Computed values

Ge1 O8 Si2 Ti1 (space group Imm2) by MACE-MPA-0 (machine-learned potential) (remark: without LO-TO splitting) => highest-frequency Γ mode without LO–TO splitting 876 1/cm
Co1 Na5 O4 (space group Pmn21) by r2SCAN => maximum local spin moment 2.910 μ_B
Pt4GeSi3 (space group Cm), +4.5% shear strain between [100] and [001] by PET-OMat-S (machine-learned potential) => strain-induced change in total energy 8.893 meV/atom, shear stress τ 3.962 GPa
Hf1 N6 Ti5 (space group C2/m), -1.6% uniaxial strain along [100] by GFN1-xTB (tight binding) => volume per atom 9.2 Å^3/atom
Co3 Fe5 (space group Im-3m) by PBE => volume per atom 11.6 Å^3/atom
ScGaMgO4 (space group R3m) by SevenNet-0 (machine-learned potential) (remark: without LO-TO splitting) => highest-frequency Γ mode without LO–TO splitting 642 1/cm
ordered BiTe0.5Se0.5 (space group P3m1) by revTPSS (remark: doubtful: the gap is so narrow that the bands may be crossed or inverted) => calculated E_gap 0.02 eV
CuInAl (space group F-43m), on the lattice of AuInAl by PBE => lowest Γ-point phonon frequency excluding acoustic modes (imaginary reported as negative) 128.2 1/cm